Q: What does LDA give for ordered Mg0.5Zn0.5O (C2/c, #15)?
A: The relative energy vs. C2/m ordering is -0.051 meV/atom.